Computed values

With r2SCAN, we obtain for the (100) surface of In3Ga2AsSb4 (Imm2) (8.9 Å film) an E_surf of 0.49 J/m².

With PET-MAD-S 1.6 (machine-learned potential), we obtain for the (10-10) face of YAu4Zn3 (R-3m) (t_film = 6.4 Å) an E_surf of 1.11 J/m².

Calculations on Sr2Y2Cu2SeSTe4 (Amm2) with PBEsol yield a median optical transition energy of 3.753 eV and a mixing enthalpy with respect to Cmcm SrYCuSeTe2 and Cmcm SrYCuSTe2 of 0.653 meV per atom.

Calculations on substitutional N on the C site (next to 3 Si and 1 W) in WSi5C6 (P2) (substituted fraction x = 1/12) with r2SCAN yield a density of states within about 0.4 eV of the Fermi energy of 0.395 states/eV per atom.

Calculations on Pb substituting for As (4-fold site) in La2MnIr4As3 (C222) (1 in 9) with PBEsol+DMFT (remark: not the ground state) yield a maximum long-time d-shell magnetic moment in the paramagnetic phase of 3.662 Bohr magnetons and a maximum instantaneous local moment of a d shell of 3.800 Bohr magnetons.

Calculations on SrCaMg (P-1) with PET-OMat-S (machine-learned potential) yield an atomic volume of 40.4 Å^3/atom.

With LDA, we obtain for the (010) face of RhAsP (P21/c) (t_film = 11.8 Å) a work function Φ of 5.06 eV.

Calculations on a neutral Ag-on-Cu antisite defect in Sc4Pt2AgCu (R-3m) (vs. pure elements, 32 atoms/cell) with r2SCAN yield a formation energy E_f of 0.12 eV.

Calculations on Mn3Fe3Co5Si5 (R3m) with r2SCAN yield a density of states within about 0.4 eV of the Fermi energy of 0.494 states/eV per atom, a degree of spin polarisation around EF of 72.63 % and a highest spin moment of any atom of 3.044 Bohr magnetons.

With PET-OMat-S (machine-learned potential), we obtain for substitutional Mg on the Pb site in LaPdPb (P31m) (substituted fraction x = 1/9) a substitution energy E_sub of 0.24 eV.

With MGGAC, we obtain for the (11-20) face of Sn3SeTe2 (P-3m1) (t_film = 8.7 Å) a VBM depth below vacuum of 4.96 eV.

With HSE12s, we obtain for the (100) surface of AlBN2 (P-4m2) (9.8 Å film) a theoretical band gap Eg of 3.66 eV.